DFT results

Task: estimate the r²SCAN result for SrSe (Fm-3m) (on the lattice of SrTe).
Answer: mean distance to the nearest neighbour 3.356 Å and mean distance from the Se site to its 6 nearest neighbours 3.356 Å

Task: estimate the GGA-PBE result for a two-dimensional crystal of SnO (in-plane uniaxial ε = +2.25%, ⊥ shortest lattice translation).
Answer: mean distance to the nearest neighbour 2.244 Å, height between the outermost atoms 2.358 Å, shortest distance from O to its first shell of neighbours 2.244 Å, longest distance from O to its first shell of neighbours 2.270 Å and transverse strain in the plane -2.329 %

Task: estimate the GGA-PBEsol result for Cs2LuAgI6 (Fm-3m) (+1.5% shear strain between [110] and [001]).
Answer: mean distance to the nearest neighbour 3.184 Å, shortest distance from Lu to its first shell of neighbours 2.940 Å and longest distance from Lu to its first shell of neighbours 2.940 Å

Q: What does GGA-PBEsol give for C (Fd-3m) (+1% biaxial strain in the (111) plane, other dimensions held)?
A: The mean distance to the nearest neighbour is 1.541 Å, the shortest distance from C to its first shell of neighbours is 1.541 Å and the longest distance from C to its first shell of neighbours is 1.553 Å.

Task: estimate the r²SCAN result for Cr$_{3}$NiBi$_{4}$ (P-3m1) (in the Cr$_{3}$NiSb$_{4}$ lattice).
Answer: mean distance to the nearest neighbour 2.718 Å and mean distance from the Bi site to its 6 nearest neighbours 2.740 Å

Task: estimate the GGA-PBEsol result for a two-dimensional crystal of Ni$_{2}$SeTe (uniaxially strained by -1.2% along a shortest lattice vector).
Answer: mean distance to the nearest neighbour 2.339 Å, height between the outermost atoms 3.446 Å, shortest distance from Se to its first shell of neighbours 2.295 Å, longest distance from Se to its first shell of neighbours 2.329 Å and transverse strain in the plane 0.482 %

Q: What does DFT-LDA give for AlCu (P-6m2) ((0001)-plane biaxial strain: +2.4%, cell clamped out of plane)?
A: The mean distance to the nearest neighbour is 2.566 Å, the shortest distance from Al to its first shell of neighbours is 2.566 Å and the longest distance from Al to its first shell of neighbours is 2.797 Å.

Q: What does r²SCAN give for HfZr$_{3}$CN$_{3}$ (R3m) (ε = +1.5% along [1-100], all other strain components zero)?
A: The mean distance to the nearest neighbour is 2.282 Å, the shortest distance from C to its first shell of neighbours is 2.297 Å and the longest distance from C to its first shell of neighbours is 2.321 Å.

Q: What does GGA-PBE give for FePtAs (P-62m) (on the lattice of FePtP)?
A: The mean distance to the nearest neighbour is 2.405 Å and the mean distance from the As site to its first shell of neighbours is 2.426 Å.

Q: What does GGA-PBEsol give for a two-dimensional crystal of BiScSe$_{2}$Te?
A: The mean distance to the nearest neighbour is 2.783 Å, the height between the outermost atoms is 6.819 Å, the lattice constant a is 4.072 Å and the mean distance from the Sc site to its 6 nearest neighbours is 2.825 Å.

Q: What does GGA-PBE give for Ti$_{3}$SiGe$_{4}$ (P-43m) (in the Sn$_{3}$SiGe$_{4}$ lattice)?
A: The mean distance to the nearest neighbour is 2.585 Å and the mean distance from the Ti site to its 4 nearest neighbours is 2.649 Å.

Task: estimate the GGA-PBE result for a two-dimensional crystal of WS$_{2}$ (in-plane ε$_{xx}$ = ε$_{yy}$ = +2%).
Answer: mean distance to the nearest neighbour 2.434 Å, height between the outermost atoms 3.102 Å, shortest distance from S to its first shell of neighbours 2.434 Å and longest distance from S to its first shell of neighbours 2.434 Å